First-principles data

Crystal & Space group & System & Functional & Result \\
\hline
Ba2V2Se5 & P-1 & - & r²SCAN & mass density 5.11 g cm⁻³; energy relative to the most stable decomposition products 51 meV per atom; cohesive energy per atom 4.46 eV/atom \\
CeMoO3 & Pnma & - & r²SCAN+U & elastic shear modulus 69 GPa; Young's modulus 184 GPa \\
ScTiMn4 & R3m & (20-25) surface & r²SCAN & surface formation energy 1.94 J/m2 \\
Co$_2$Pd$_2$Zn$_9$ & No. 217 & - & r²SCAN & volume per atom 14.0 Å³ per atom \\
Co$_6$PtAl & No. 166 & - & r²SCAN & magnetization M 1.47 μB per atom \\
Cr$_5$AlC$_4$ & No. 194 & - & r²SCAN & elastic shear modulus 90 GPa; Young's modulus 231 GPa \\
ordered PbZr$_{0.75}$Ti$_{0.25}$O$_3$ & No. 107 & - & r²SCAN & volume per atom 14.2 Å³ per atom \\
AgRuS$_3$ & No. 62 & - & r²SCAN+rVV10 & mass density 5.95 g cm⁻³; energy relative to the most stable decomposition products 363 meV per atom; cohesive energy per atom 3.94 eV/atom; DOS at E$_F$ 0.64 per eV per atom \\
Li2AgF6 & P21/c & - & r²SCAN & mass density 3.76 g cm⁻³; energy relative to the most stable decomposition products 13 meV per atom; cohesive energy per atom 3.22 eV/atom \\
MgZrWN$_4$ & No. 2 & non-spin-polarized & r²SCAN & mass density 6.80 g cm⁻³; cohesive energy per atom 5.96 eV/atom \\
SrSiN2 & P21/c & - & r²SCAN+rVV10 & elastic shear modulus 39 GPa; Young's modulus 104 GPa \\
MgInAsTe & Pmn21 & - & r²SCAN+rVV10 & bulk modulus 47 GPa \\